Calculated properties

crystal; system; functional; remark; IR intensity per cell from the dynamic dipole normal to the surface [km/mol]
hydroxylated (101) face of α-cristobalite SiO2 with 4.9 OH nm⁻² present as single silanols; band of the O-H stretch of weakly hydrogen-bonded OH bonded to Si (3 modes per cell) at the reacting site after the step O-SiMe3* + Al2Me6 → O-Al2Me5* + SiMe4 (earlier: SiMe3(NMe2) binds at O-H and loses NMe2 as HNMe2), 1.6 nm² per periodic cell; r2SCAN+rVV10; "not checked against measurements; the product may have lower forms"; 200